trigonal HfAl4C4 (#164), neutral point defect V_C; r²SCAN; M_tot(with vacancy) − M_tot(pristine): 0.00 μ_B
MnU2N3 (Immm), neutral N vacancy; r²SCAN; M_tot(with vacancy) − M_tot(pristine): -0.77 μ_B
rhombohedral CaPb2MgO6 (#148), neutral point defect V_O; r²SCAN; M_tot(with vacancy) − M_tot(pristine): 0.00 μ_B
monoclinic Be49C17N10 (#8), neutral point defect V_N; r²SCAN; M_tot(with vacancy) − M_tot(pristine): 0.00 μ_B
trigonal Al7Si4As7 (#156), neutral point defect V_Al; r²SCAN; M_tot(with vacancy) − M_tot(pristine): 0.00 μ_B
orthorhombic NaSr5Mn6O18 (#36), neutral point defect V_O; r²SCAN; M_tot(with vacancy) − M_tot(pristine): -1.03 μ_B
BaZn2B3As2N3 (P321), neutral N vacancy; r²SCAN; M_tot(with vacancy) − M_tot(pristine): 1 μ_B
L12 FePt3 (#221), neutral point defect V_Pt; r²SCAN; M_tot(with vacancy) − M_tot(pristine): 0.21 μ_B
orthorhombic Al5O6(AsO4) (#31), neutral point defect V_O; r²SCAN; M_tot(with vacancy) − M_tot(pristine): 0.00 μ_B
tetragonal Mg5Bi2Te2 (#115), neutral point defect V_Te; r2SCAN+rVV10; M_tot(with vacancy) − M_tot(pristine): 0.00 μ_B
orthorhombic GaIrO4 (#65), neutral point defect V_O; r²SCAN; M_tot(with vacancy) − M_tot(pristine): 0.41 μ_B
triclinic ordered RbFeSn0.5Si2.5O8 (#1), neutral point defect V_O; r2SCAN+U; M_tot(with vacancy) − M_tot(pristine): 0.00 μ_B